DFT results

| Compound | Case | Method | Remark | Result |
|---|---|---|---|---|
| thermal Ru ALD on Ru(0001) (Ru(CH₂CHCH₂)₂(COD)/purge/H₂O/purge) | doses: 10 Pa for 2 s then 100 Pa for 10 s, with 5 s purges, cod: 1,5-cyclooctadiene | a mean-field microkinetic model on optB88-vdW//rev-vdW-DF2 (worse than guessing on published processes) | this model missed its lab check; the model has no sink for the precursor's carbon, so any that stays limits growth; no growth of Ru, with solid C favoured; that may be false, as this functional puts deposition too far uphill; the cycles swing, perhaps falsely, and their mean is taken | net growth per cycle (GPC) of Ru at 300 °C 0.039 atoms/nm² |
| thermal ALD of RuSi on Ru/Si-terminated CsCl-type RuSi(110) from RuCl4, then SiH3CH3 | doses: 10 Pa for 2 s then 100 Pa for 10 s, with 5 s purges | a mean-field microkinetic model on optB88-vdW//rev-vdW-DF2 (worse than guessing on published processes) | this model missed its lab check; growth from the precursor alone may be false; saturation is unsure, as dense layers rebuild the surface; unlimited, CVD-like growth from an endless supply of gas, off the film's composition, with solid C favoured | net growth per cycle (GPC) of Ru at 300 °C 4.2 atoms/nm²; net growth per cycle (GPC) of Si at 300 °C 1.9 atoms/nm²; net growth per cycle (GPC) of Ru at 400 °C 9.4 atoms/nm²; net growth per cycle (GPC) of Si at 400 °C 14 atoms/nm² |